Calculated properties

According to DD-RSH-CAM, H_N in GaAl7N8 (Cm, #8) (an ordered alloy, on the 4b site with 3 Al + 1 Ga neighbours at a mean 1.90 Å) has a minimum H–Al interatomic distance in charge state -2 of 1.73 Å and a displacement of H from the lattice site in charge state -2 of 1.19 Å.
At the r²SCAN level, H on N's site in ScAl7N8 (Cm) (an ordered alloy, on the 4b site with 3 Al + 1 Sc neighbours at a mean 1.91 Å) shows a minimum H–Al interatomic distance in charge state +2 of 1.94 Å, a displacement of H from the lattice site in charge state +2 of 0.23 Å, a minimum H–Al interatomic distance in charge state 0 of 1.70 Å, a displacement of H from the lattice site in charge state 0 of 1.29 Å, a minimum H–Al interatomic distance in charge state -1 of 1.71 Å and a displacement of H from the lattice site in charge state -1 of 1.30 Å.
According to r²SCAN, H on As's site in zinc-blende AlAs (F-43m) has a minimum H–Al interatomic distance in charge state +2 of 1.94 Å, a displacement of H from the lattice site in charge state +2 of 0.94 Å, a minimum H–Al interatomic distance in charge state 0 of 1.68 Å, a displacement of H from the lattice site in charge state 0 of 1.38 Å, a minimum H–Al interatomic distance in charge state -1 of 1.77 Å and a displacement of H from the lattice site in charge state -1 of 1.32 Å.
According to DD-RSH-CAM, H_O in corundum (Al2O3) (remark: this charge state isn't settled) has a minimum H–Al interatomic distance in charge state -2 of 1.60 Å, a displacement of H from the lattice site in charge state -2 of 1.21 Å, a minimum H–Al interatomic distance in charge state -3 of 1.65 Å and a displacement of H from the lattice site in charge state -3 of 1.23 Å.
At the HSE06 level, H_As in CuAu-I GaAlAs2 (an ordered alloy) shows a minimum H–Al interatomic distance in charge state +2 of 1.91 Å, a displacement of H from the lattice site in charge state +2 of 0.92 Å, a minimum H–Al interatomic distance in charge state 0 of 1.82 Å, a displacement of H from the lattice site in charge state 0 of 1.34 Å, a minimum H–Al interatomic distance in charge state -2 of 1.64 Å and a displacement of H from the lattice site in charge state -2 of 1.27 Å.
At the r²SCAN level, H_N in AlN shows a minimum H–Al interatomic distance in charge state +2 of 2.03 Å, a displacement of H from the lattice site in charge state +2 of 0.15 Å, a minimum H–Al interatomic distance in charge state 0 of 1.62 Å, a displacement of H from the lattice site in charge state 0 of 1.73 Å, a minimum H–Al interatomic distance in charge state -1 of 1.69 Å and a displacement of H from the lattice site in charge state -1 of 1.34 Å.